{"compound": "BaBi2O4", "space_group": "C2/m, #12", "system": "(201) facet, Bi-terminated, with O beneath", "method": "r2SCAN+rVV10", "directionally averaged tensile surface stress [N/m]": 0.0}
{"compound": "ordered Ba0.5Sr0.5GaSi", "space_group": "P-3m1, #164", "system": "(0001) facet, terminated by half a plane of Ba, with Ga beneath", "method": "DFT-r2SCAN", "directionally averaged tensile surface stress [N/m]": 0.9}
{"compound": "BaAs3", "space_group": "C2/m, #12", "system": "(001) facet, Ba-terminated, with As beneath", "method": "r2SCAN+rVV10", "directionally averaged tensile surface stress [N/m]": 0.0}
{"compound": "Ba4Sr8Ca", "space_group": "R-3m, #166", "system": "(0001) facet, terminated by half a plane of Ca, with Sr beneath", "method": "DFT-r2SCAN", "directionally averaged tensile surface stress [N/m]": 0.0}
{"compound": "Ba2Zr6O13", "space_group": "C2/m, #12", "system": "(010) facet, Ba2Zr6O13-terminated, with Ba2Zr6O13 beneath", "method": "DFT-r2SCAN", "directionally averaged tensile surface stress [N/m]": 0.4}
{"compound": "Fe3Al2B2", "space_group": "P2/m", "system": "(100) surface, ending in Al over Fe and FeAlB", "method": "DFT-r2SCAN", "directionally averaged tensile surface stress [N/m]": 2.5}
{"compound": "NiAs-type TiAs", "system": "(0001) facet, terminated by half a plane of As, with Ti beneath", "method": "DFT-r2SCAN", "directionally averaged tensile surface stress [N/m]": 1.5}
{"compound": "Fe3Al2Si3", "space_group": "P-1, #2", "system": "(001) facet, Si-terminated, with Fe beneath", "method": "DFT-r2SCAN", "directionally averaged tensile surface stress [N/m]": 1.2}
{"compound": "NaSr3NbO6", "space_group": "R-3c, #167", "system": "(01-12) facet, terminated by half a plane of NaSr, with O beneath", "method": "DFT-r2SCAN", "directionally averaged tensile surface stress [N/m]": 0.3}
{"compound": "BaMg2Bi2", "space_group": "I4/mmm", "system": "(101) surface, ending in half a plane of Ba over Mg", "method": "r2SCAN+rVV10", "directionally averaged tensile surface stress [N/m]": -0.1}
{"compound": "Zr3GaC", "space_group": "Cmcm", "system": "(010) surface, ending in half a plane of Ga over 2 Zr", "method": "DFT-r2SCAN", "directionally averaged tensile surface stress [N/m]": 1.8}
{"compound": "CaPdSn2", "space_group": "Cmcm, #63", "system": "(010) facet, Ca-terminated, with 2 Sn beneath", "method": "DFT-r2SCAN", "directionally averaged tensile surface stress [N/m]": 0.4}
{"compound": "ScB2C2", "space_group": "Pbam, #55", "system": "(001) facet, terminated by half a plane of Sc, with B2C2 beneath", "method": "DFT-r2SCAN", "directionally averaged tensile surface stress [N/m]": 0.8}
{"compound": "BaNi2Si2", "space_group": "Cmcm, #63", "system": "(001) facet, terminated by half a plane of Ba, with Si beneath", "method": "DFT-r2SCAN", "directionally averaged tensile surface stress [N/m]": 0.3}
{"compound": "ordered GeTe0.5S0.5", "space_group": "P2_1/m, #11", "system": "(10-1) facet, Te-terminated, with Ge beneath", "method": "DFT-r2SCAN", "directionally averaged tensile surface stress [N/m]": 0.3}
{"compound": "Sc4C3", "space_group": "I-43d, #220", "system": "(100) facet, terminated by half a plane of C, with 2 Sc beneath", "method": "DFT-r2SCAN", "directionally averaged tensile surface stress [N/m]": 1.3}